According to r2SCAN, In$_{3}$Ga$_{5}$As$_{8}$ [R3m] (at 1 GPa) has a dilatation ΔV/V of -1.557 %. At the PBEsol level, lutetium monogermanide [Cmcm] (on the lattice of YGe) shows a mean density of states in a window of roughly ±0.2 eV centred on E$_{F}$ of 0.469 states/eV per atom, an average v$_{F}$ of 5.029 10⁵ m/s, a Hill shear modulus of 46.02 GPa, a VRH-averaged elastic modulus E of 111.6 GPa, a Hill-averaged Poisson ratio of 0.213 and a longitudinal wave speed c$_{L}$ in a polycrystal of 3.675 km s⁻¹.